Task: estimate the r2SCAN+rVV10 result for Ca$_2$MgSn$_3$Te$_6$ (calcium magnesium tin telluride) (C2/m).
Answer: computed minimum vertical band gap in the presence of SOC 1.02 eV

Task: estimate the r2SCAN result for the Sc-Hf-Al compound Sc$_5$HfAl$_2$ (Pbam).
Answer: mean Bader basin volume V$_{Bader}$ of Sc 15.0 Å3, mean Bader basin volume V$_{Bader}$ of Hf 30.8 Å3 and mean Bader basin volume V$_{Bader}$ of Al 33.1 Å3

Q: What does r2SCAN give for the Y-Ti-Co compound YTi$_2$Co$_3$ (P4/mmm)?
A: The abs. cross section per particle volume (small sphere in water, 400–700 nm) is 9.6 μm²/μm³ and the abs. cross section per particle volume (small sphere in water, 700–1350 nm) is 5.2 μm²/μm³.

Q: What does r2SCAN give for Ti$_4$Mn$_2$Si$_5$ (titanium manganese silicide) (Ibam)?
A: The net magnetic moment μ is 0.00 μ_B/atom.